We ran transition-state theory on HSE06-D3(BJ)//r2SCAN+rVV10 on tetrakis(dimethylamido)hafnium adsorbed on a full inhibitor layer of butanoic acid (bound by nPrCOOH + OH* → C4H7O2* + H2O; 3.4 per nm²), less one molecule per cell, on amorphous SiO₂ with 4.1 OH/nm² (simulation cell cross-section 1.45 nm²) (remark: not checked against measurements; one patch of a glass that a learned potential made; the slab has a lower form; with estimated vibrations) and found that its log10 of the rate constant of molecular desorption in s⁻¹ (150 °C) is 12.7.